Computed values

Calculations on K₂C₂O₄ (space group Pbam, orthorhombic) with r²SCAN yield a mean Bader basin volume (K) of 18.9 Å³, a mean Bader basin volume (C) of 5.2 Å³ and a mean Bader basin volume (O) of 16.3 Å³.
Calculations on HfInBi₂ (space group R3̄m, rhombohedral) with r2SCAN+rVV10 yield a calculated band gap with spin-orbit coupling of 0.00 eV.
With r2SCAN + spin-orbit coupling, we obtain for NaZr₂(AsO₄)₃ (space group R3̄c, rhombohedral) a r2SCAN gap with the coupling of 4.73 eV.
With r²SCAN, we obtain for TiCrFe (space group Amm2, orthorhombic) a resistivity times mean free path along worst axis of 22.2 ×10⁻¹⁶ Ω m² and a spin polarisation of current of -11 %.